PET-OMat-S (machine-learned potential) gives ordered Cs0.5K0.5ZnAs (space group P-3m1, no. 164) (remark: without LO-TO splitting) a highest zone-center phonon of 218 cm⁻¹.

SevenNet-l3i5 (machine-learned potential) predicts that ordered Au2Zn0.5Cd0.5O4 (space group F-43m, no. 216) (remark: without LO-TO splitting) has a highest zone-center phonon of 495 cm⁻¹.

HISS predicts that Nb7Ru (space group Im-3m, no. 229) (remark: without LO-TO splitting) has a highest zone-center phonon of 251 cm⁻¹.

DFT-PBEsol predicts that AuH (space group P6_3mc, no. 186) (remark: without LO-TO splitting) has a highest zone-center phonon of 728 cm⁻¹.

WC predicts that palladium monotelluride (space group Fm-3m, no. 225) ((001) plane strained biaxially by +1.5%) (remark: without LO-TO splitting) has a highest zone-center phonon of 153 cm⁻¹.

MACE-MPA-0 (machine-learned potential) gives ordered PdSi1.5Ge0.5 (space group Pn-3m, no. 224) (remark: without LO-TO splitting) a highest zone-center phonon of 245 cm⁻¹.

DFT-HSE06 gives CsGeBiI6 (space group P312, no. 149) (remark: without LO-TO splitting) a highest zone-center phonon of 147 cm⁻¹.

DFT-PBEsol gives Pd7Au2 (space group P-31m, no. 162) (remark: without LO-TO splitting) a highest zone-center phonon of 202 cm⁻¹.

EAM (force field) predicts that Pt3Pd2Cu (space group P-3m1, no. 164) (remark: without LO-TO splitting) has a highest zone-center phonon of 231 cm⁻¹.

PET-OMat-S+D3(BJ) (machine-learned potential) gives CdN6 (space group P2_1/c, no. 14) (remark: without LO-TO splitting) a highest zone-center phonon of 2296 cm⁻¹.

DFT (LDA) predicts that V3Ge (space group Pm-3n, no. 223) (fixed V3Sn cell) (remark: without LO-TO splitting) has a highest zone-center phonon of 214 cm⁻¹.

DFT-PBEsol predicts that NaCuSe (space group P6_3/mmc, no. 194) (remark: without LO-TO splitting) has a highest zone-center phonon of 215 cm⁻¹.

SevenNet-l3i5 (machine-learned potential) predicts that Zr2NbWN4 (space group C2/m, no. 12) (remark: without LO-TO splitting) has a highest zone-center phonon of 460 cm⁻¹.

PBEsol+D3(BJ) gives BaCaBi (space group P4/nmm, no. 129) (remark: without LO-TO splitting) a highest zone-center phonon of 207 cm⁻¹.

PET-OMAD-S+D3(BJ) (machine-learned potential) predicts that KSrBi (space group P4/nmm, no. 129) (remark: without LO-TO splitting) has a highest zone-center phonon of 140 cm⁻¹.

DFT-PBEsol gives Ag2PtI3Br (space group Amm2, no. 38) (fixed K2PtI3Br cell) (remark: without LO-TO splitting) a highest zone-center phonon of 237 cm⁻¹.

PET-OMat-S (machine-learned potential) gives Nb5WMn4 (space group P4/mmm, no. 123) (remark: without LO-TO splitting) a highest zone-center phonon of 284 cm⁻¹.

SevenNet-l3i5 (machine-learned potential) gives Rb2LaReN4 (space group I-4) (remark: doubtful: it relaxed to a cell whose proportions differ from the given one's by over 8%; without LO-TO splitting) a highest zone-center phonon of 912 cm⁻¹.

DFT-PBEsol predicts that Ta5Mn4Ni (space group P4/mmm, no. 123) (remark: without LO-TO splitting) has a highest zone-center phonon of 288 cm⁻¹.

DFT-PBEsol gives Na4Co7O16 (space group P2_1, no. 4) (remark: without LO-TO splitting) a highest zone-center phonon of 703 cm⁻¹.

DFT-PBEsol predicts that ordered RbZnP0.5As0.5 (space group P3m1, no. 156) (remark: without LO-TO splitting) has a highest zone-center phonon of 276 cm⁻¹.

SevenNet-l3i5+D3(BJ) (machine-learned potential) predicts that Bi4As2S3 (space group P-3m1) (remark: without LO-TO splitting) has a highest zone-center phonon of 260 cm⁻¹.

DFT-PBEsol predicts that Ti2Nb3Ni5 (space group P4/mmm, no. 123) (remark: without LO-TO splitting) has a highest zone-center phonon of 266 cm⁻¹.

PET-OMat-S (machine-learned potential) gives LiPtNiGa (space group F-43m) (remark: without LO-TO splitting) a highest zone-center phonon of 441 cm⁻¹.